Computed values

Task: estimate the a test of r2SCAN's magnetic order (no splitting calculated) result for Mn₂O₅As [C2/c, no. 15].
Answer: average altermagnetic splitting ⟨ΔE⟩ from HSE06 0.000 eV